{"compound": "first saddle point along the Si–Ge bond-breaking path for SiH₂(GeH₃)-GeH₃ (SiGe cluster model) + H2O in the aqueous phase", "system": "6 further explicit waters, in pure water, associative path; at this point: Si-O forms and 2 H transfers", "method": "B3LYP-D4/C-PCM", "Si–Ge_LG distance (LG: leaving group) [Å]": 2.392, "modulus of the imaginary frequency ω_i [cm^-1]": 511, "forming Si–O bond distance [Å]": 1.898, "forming bond–leaving group bond angle [deg]": 95}
{"compound": "am-Ga₂O₃", "system": "O atom (bonded to 3 Ga; 2.78 Å from the defect) at an O vacancy holding two H (charge +2; as one H on metal and a hydroxyl; the missing O was bonded to 3 Ga; nearest metals Ga at 1.9 Å, Ga at 2.3 Å, Ga at 2.5 Å, Ga at 2.7 Å and Ga at 2.9 Å)", "method": "DFT-r2SCAN", "remark": "such values missed their lab check; a learned potential made the glass", "C_Q(¹⁷O) [MHz]": 3.68, "EFG tensor asymmetry": 0.24}
{"compound": "antipolar o-phase (Pbca) of Hf₀.₅Zr₀.₅O₂ in which C replaces 1.56% of the host anions and charge-balancing vacancies take up 1.56% of the O sublattice", "system": "fully relaxed Hf₁₆Zr₁₆CO₆₂ supercell, one special quasi-random structure", "method": "r²SCAN+rVV10", "mean atomic charge of Hf from Bader analysis [e]": 2.71, "mean atomic charge of Zr from Bader analysis [e]": 2.67, "mean atomic charge of O from Bader analysis [e]": -1.36, "mean atomic charge of C from Bader analysis [e]": -1.92}
{"compound": "otherwise H-passivated Si(110) surface", "system": "reaction F* + H* → HF(g) (recombinative desorption) at two top atoms that face each other across a trough (Si-F and Ge-H), surface cell area 1.25 nm²", "method": "HSE06-D3(BJ)//r²SCAN+rVV10", "remark": "not checked against measurements", "reaction energy with products at infinite separation [eV]": 2.90, "reaction energy with products still adsorbed [eV]": 2.78, "ΔE_des of the gaseous product [eV]": 0.11}
{"compound": "tungsten monocarbide (WC)", "space_group": "P-6m2, No. 187", "system": "Br at a vacancy trap on the W sublattice, Br with 6 C and 2 W neighbors, incl. vacancy formation, μ_Br from HBr with H₂ released, μ_W from pure W", "method": "RPBE on rescaled r²SCAN geometries", "remark": "not checked against measurements", "heat of solution without zero-point correction [eV]": 9.80, "ΔE_sol (with r2SCAN ZPE correction) [eV]": 9.80}
{"compound": "Si₂H₆ on the Si-terminated (110) surface of Mo₃Si precovered with 8.9 Cl/nm²", "system": "1.35 nm² surface supercell", "method": "RPBE//rev-vdW-DF2", "remark": "the same calculation in rev-vdW-DF2 missed its lab check on clean surfaces; an adsorbed state may be short-lived; an adsorbate has partly split; it binds differently on the clean surface", "adsorption energy difference from the bare surface (positive if weaker) [eV]": 0.93}
{"compound": "B interstitial in an a-HfO₂/a-SiO₂ stack sandwiched between TiN(001) electrodes, with an excess of 1.7 O atoms per nm²", "system": "1.5 Å from the electrode's outer plane at interface 1 (with the amorphous HfO2), 8.6×10¹³ per cm²", "method": "DFT-HSE06", "remark": "one site in one model", "electrons donated by the defect to the electrode (Bader)": 1.72, "Bader charge of the B atom [e]": 2.32}
{"compound": "clean Cu(100) surface", "system": "surface Cu atom (bonded to 8 Cu, and to Cl and Hf of the adsorbate; 0.1 Å above the adsorbate-free surface's top heavy atom; one of 4 alike) beside intact adsorbed HfCl4, areal coverage of 0.99 per square nanometer", "method": "r²SCAN ΔSCF on r²SCAN+rVV10 geometries", "remark": "its lab check passed, but had no case like this", "E_B(Cu 2p3/2) (E_F = 0, calibrated to one experimental line) [eV]": 932.51, "E_B(Cu 2p3/2) − E_B(substrate Cu 2p3/2) [eV]": -0.30, "Cu 2p3/2 initial-state shift vs. the substrate line [eV]": -0.47, "Cu 2p3/2 XPS shift due to final-state effects, measured from the substrate's own peak [eV]": 0.17}
{"compound": "subsurface fluorine occupying an interstitial position in Si-terminated ZrSi₂(021)", "system": "c < a < b axes, F loading 1.6 atoms/nm², preferred subsurface site, depth 0–2.58 Å", "method": "rev-vdW-DF2", "maximal displacement magnitude among host atoms [Å]": 1.18, "strain energy in the host matrix [eV]": 1.20}
{"compound": "hydroxylated α-Al₂O₃ (0001) facet with bridge-bonded OH at a surface concentration of 15.3/nm²", "system": "adsorbed product of the step O-H* + O-GaMe2* → (O)2GaMe* + CH4 (earlier: GaMe3 binds at O-H and loses Me as CH4), areal coverage of 0.73 per square nanometer", "method": "r²SCAN on r²SCAN+rVV10 geometries", "remark": "the product may have lower forms", "vacuum level (VL) shift due to the adsorbate, referenced to the adsorbate-free surface [eV]": 0.21}
{"compound": "F on O's site in amorphous In-Ga-Zn oxide (In:Ga:Zn = 3:1:1)", "system": "at an O site originally bonded to Ga at 2.00 Å, In at 2.19 Å, In at 2.32 Å, In at 2.34 Å", "method": "HSE06 (relaxed in HSE06)", "remark": "a learned potential made the glass; not checked against measurements; one site in one model", "Fermi level, counted upwards from the conduction band minimum, at which the ion takes two electrons and parts into a neutral O vacancy and a distant ion (charge +1) [eV]": 1.36}
{"compound": "HfO2", "space_group": "Pca21", "system": "Sr on Hf's site next to Y on Hf's site, charge 0, spin 1/2, about C1 symmetry", "method": "PBEsol on HSE06 geometries", "remark": "a lower, rearranged state exists; the electron may be partly the host's own", "total spin population on the Hf atoms [electrons]": -0.03, "total spin population on the O atoms [electrons]": 1.03, "total spin population on the Sr atoms [electrons]": 0.00, "total spin population on the Y atoms [electrons]": 0.00}
{"compound": "cobalt monoaluminide (CoAl)", "space_group": "Pm-3m, No. 221", "system": "(111) surface plane, Al atom 0.64 Å below the topmost atom on the Co-terminated side of a relaxed 16.3 Å thick (1×1) slab, other side Al-terminated, cleaved between planes 0.81 Å apart", "method": "DFT-r2SCAN", "z − z_bulk (z along the outward surface normal) [Å]": 0.02, "in-plane shift Δr_∥ from the bulk lattice site [Å]": 0.00, "QTAIM atomic charge [e]": 1.68, "nearest Al–Co separation [Å]": 2.389}
{"compound": "Co(CO)₄ on Co/Si-terminated CoSi(100) in the presence of preadsorbed CO (3.4 × 10¹⁴ cm⁻²)", "system": "1.17 nm² surface supercell", "method": "rev-vdW-DF2", "remark": "it may split as it lands", "minimum bond length from adsorbed-species cobalt to surface silicon [Å]": 2.26, "shortest bond between an Co atom of the adsorbate and an Co atom of the surface [Å]": 2.66, "minimum bond length from adsorbed-species carbon to surface cobalt [Å]": 1.82, "minimum bond length from adsorbed-species carbon to surface silicon [Å]": 2.29, "minimum bond length from adsorbed-species oxygen to surface silicon [Å]": 1.84, "d_max(Co-C) within the adsorbate [Å]": 2.16}
{"compound": "gaseous BMeI", "system": "name: iodo(methyl)boron", "method": "binary-encounter-Bethe (BEB) theory on G0W0 levels//ωB97X-D3(BJ)", "remark": "not checked against measurements", "electron-impact total ionization cross section (TICS) at 8 eV [Å²]": 0.00594, "electron-impact total ionization cross section (TICS) at 10 eV [Å²]": 0.288, "electron-impact total ionization cross section (TICS) at 12 eV [Å²]": 1.14, "electron-impact total ionization cross section (TICS) at 15 eV [Å²]": 2.74, "electron-impact total ionization cross section (TICS) at 20 eV [Å²]": 5.44, "electron-impact total ionization cross section (TICS) at 30 eV [Å²]": 8.71}
{"compound": "GaN(0001)–Al₂SiO₅ interface structure", "system": "O atom (bonded to 1 Cl at 1.62 Å and 1 Al at 1.80 Å with an angle of 125°; bonded to the added Cl; 1.5 Å into the amorphous Al2SiO5 from the interface at the Ga face (0001) of GaN) at a Ga dangling bond (backed by three N) with added Cl (charge +2; at the interface at the Ga face (0001) of GaN) in a stack", "method": "DFT-HSE06", "remark": "one small model of the interface; includes a wider rearrangement of the stack; atoms move off their sites", "ground-state intrinsic atomic orbital charge q_IAO of O [e]": -0.69}
{"compound": "beryllium (Be)", "space_group": "P6₃/mmc, No. 194", "system": "stretched along [2-1-10], otherwise unconstrained", "method": "DFT-r2SCAN", "transverse strain along [0001] at 13.8% tensile strain [%]": -1.4, "transverse strain along [0001] at 14.4% tensile strain [%]": -1.6}
{"compound": "hydroxylated α-cristobalite SiO₂(101) with 4.9 single silanols per nm²", "system": "reaction O-Co(C5H5)* + MeOH → O-Co(OMe)* + CpH (co-reactant's ligand exchange; following O-H* + CoCp2 → O-Co(C5H5)* + CpH; the grafted Co is bonded to one O and one OH of the surface), surface cell area 1.63 nm²", "method": "r²SCAN+rVV10", "remark": "not checked against measurements; its electronic state is in doubt; the reference surface isn't in its lowest form; the reference surface relaxed to a lower form", "E_ads before reaction (negative = bound) [eV]": -0.98}
{"compound": "4H-carborundum", "system": "antisite C on the Si sublattice complexed with Si-site vanadium, 4H polytype, charge 0, C1 symmetry, local vibrational mode: the 5th highest of 6, mostly of atoms other than the defect's C, in a phonon gap", "method": "DFT-r2SCAN", "remark": "its lab check passed, but had no case like this", "change in harmonic wavenumber when the defect's carbon-12 atom is replaced by carbon-13 [cm^-1]": -1.0, "¹²C→¹³C isotope shift of the harmonic frequency for one C atom 1.69 Å from the defect's C [cm^-1]": -12.3}
{"compound": "W(110) with one threefold-site O atom per two top-layer W atoms (2×1 periodicity)", "system": "surface W atom (bonded to H, O and 10 W, and to Si of the adsorbate; 1.1 Å below the adsorbate-free surface's top heavy atom) beside the adsorbed product of the step SiH3(NiPr2) → SiH3* + NiPr2*, areal coverage of 0.88 per square nanometer", "method": "r²SCAN+rVV10", "remark": "the product may have lower forms", "d(W–H) [Å]": 1.89, "d(W–O) [Å]": 2.18, "shortest W–W bond [Å]": 2.66, "max. W-W bond distance [Å]": 3.24, "W(surface)-Si(adsorbate) bond distance [Å]": 2.61}
{"compound": "C-type yttrium(III) oxide", "system": "Hᵢ center, μ_tot(q = 0) = 1 μB, μ_tot(q = -1) = 0 μB, q = 0 in a metastable atomic configuration", "method": "DFT-HSE06", "remark": "one charge is never the lowest (negative U)", "ΔQ in the one-dimensional configuration coordinate diagram (0/-1) [amu^½ Å]": 2.99, "largest atom displacement on changing charge state, 0/-1 [Å]": 0.16}
{"compound": "the gas-phase ligand exchange MoO2(acac)2 + SiH3N(CH3)2 → MoO2(N(CH3)2)(acac) + SiH3OC(CH3)(CHC(CH3)(O))", "system": "acac: acetylacetonate", "method": "ωB97M-V//ωB97X-D3(BJ)", "Eckart-barrier tunneling enhancement factor at the highest saddle point at 100 °C": 1, "Eckart-barrier tunneling enhancement factor at the highest saddle point at 200 °C": 1, "Eckart-barrier tunneling enhancement factor at the highest saddle point at 300 °C": 1, "Eckart-barrier tunneling enhancement factor at the highest saddle point at 400 °C": 1}
{"compound": "a-InGaZnO₄ cooled at a rate of 3 × 10¹² K/s", "system": "Zn atom (bonded to 5 O; 3.84 Å from the defect) at an O vacancy holding one H (charge -1; as H on metal; the missing O was bonded to 1 In, 1 Ga and 1 Zn; nearest metals Ga at 1.6 Å, In at 1.9 Å, Zn at 1.9 Å, Ga at 3.2 Å and In at 3.5 Å)", "method": "LAK on r²SCAN geometries", "remark": "such values missed their lab check; a learned potential made the glass; metals trap two of the electrons, and in HSE06 such forms are almost never as stable as charge +1; includes a lasting rearrangement of the glass", "⁶⁷Zn quadrupolar coupling constant C_Q [MHz]": -36.1}
{"compound": "Pd_2 on bare Si(100)-p(2×2) with tilted (buckled) dimers", "system": "most stable structure located, not reacted with the substrate", "method": "r²SCAN+rVV10", "remark": "this method missed its lab check; an atom lies within the surface", "E_bind per atom, free-atom reference (positive = stable) [eV]": 4.34}
{"compound": "2H-aluminium nitride", "system": "Li(Al)–S(N) complex, charge 0, spin 1/2, about Cs symmetry, nucleus: N with 4 Al at 1.89 to 1.90 Å, 2.87 Å from the atom with the most spin, mean of 2 alike", "method": "DFT-HSE06", "¹⁴N isotropic hyperfine coupling constant [MHz]": 4.04, "axial part b of the ¹⁴N hyperfine interaction (A∥ = a_iso + 2b) [MHz]": 2.81, "e²Qq/h (¹⁴N) [MHz]": 0.25, "asymmetry parameter of the electric-field-gradient (EFG) tensor": 0.33, "Voronoi spin population of the atom [electrons]": 0.049, "atomic s spin population ρ_s (PAW sphere) [electrons]": 0.002}
{"compound": "diplatinum silicide (Pt₂Si)", "space_group": "I4/mmm, No. 139", "system": "free-standing (101) slab, 0.33 nm thick,, 3 atomic layers, Pt termination top and bottom, bulk-truncated d_12(Pt–Si) = 0.82 Å", "method": "PBEsol + non-self-consistent spin-orbit coupling on rescaled r²SCAN geometries", "density of states at the Fermi level [states/(eV atom)]": 0.468}
{"compound": "the aqueous cleavage of the Si-O bond of Si(OH)3-OC(O)CH3 (a cluster model of deposited SiO2) by F⁻", "system": "3 further explicit waters, etchant at 1 mol/L, associative path", "method": "LC-ωPBE-D3(BJ)/SMD//B3LYP-D4", "remark": "this method missed its lab check; the change with temperature is unreliable", "log10 of the per-bond transition state theory rate in s⁻¹ at 80 °C in 1 M etchant": 5.8}
{"compound": "the reaction Al(CH3)3F* → Al(CH3)3* + F* on Ru(0001)", "method": "r²SCAN+rVV10//rev-vdW-DF2", "remark": "the same calculation in rev-vdW-DF2 missed its lab check; a bond is so stretched that an adsorbate may be little more than its pieces; a pose with a barely broken bond is lower; no saddle was found on the path; further bonds break past the saddle; the top lies below the separated reactants or products", "E_max(proposed path) − E(adsorbed reactant) [eV]": 1.22}
{"compound": "the reaction cyclo[CH(CH3)CH2N(CH3)2SiHO]* → SiHOCH(CH2N(CH3)2)(CH3)* on Ni(111)", "method": "optB88-vdW//rev-vdW-DF2", "remark": "the same calculation in rev-vdW-DF2 missed its lab check; only an estimate, as no saddle converged", "activation barrier relative to the adsorbed reactant [eV]": 0.37}
{"compound": "Rh(111) surface step CH₃CH(CH₃)OH(a) → CH₃C(CH₃)OH(a) + H(a) (1.9 MeCp/nm² preadsorbed)", "system": "1.57 nm² surface supercell", "method": "r²SCAN+rVV10//rev-vdW-DF2", "remark": "the same calculation in rev-vdW-DF2 missed its lab check on clean surfaces' barriers; any barrier to entering the layer is left out; the slab's lower magnetic state isn't used", "E_TS relative to the gas-phase reactant [eV]": -0.06}
{"compound": "ordered In₀.₇₅Al₀.₂₅As", "space_group": "P-43m, No. 215", "system": "Pt(In) center, ordered alloy", "method": "G0W0@r²SCAN + r²SCAN+rVV10 relaxation energies", "remark": "spin-orbit coupling matters here, and is left out; less sure for a partly filled d or f shell; not converged with the cell's size; not checked against measurements", "(+/0) charge transition level above the VBM [eV]": 0.31}
{"compound": "amorphous 4:1:1 indium-gallium-zinc oxide", "system": "H atom (of a hydroxyl; nearest O at 0.983 and 1.89 Å; its O has In at 2.16 Å (which has 6 O), In at 2.32 Å (6 O), In at 2.48 Å (6 O)) at interstitial H (charge -1; as a hydroxyl; nearest metals In at 2.5 Å, In at 2.5 Å, Zn at 2.5 Å, In at 2.8 Å and In at 3.0 Å)", "method": "LAK on r²SCAN geometries", "remark": "such values missed their lab check, which had only other elements; a learned potential made the glass; metals trap two of the electrons, and in HSE06 such forms are almost never as stable as charge +1; includes a lasting rearrangement of the glass", "²H quadrupolar coupling constant (C_Q) [MHz]": 0.238, "EFG tensor asymmetry": 0.06}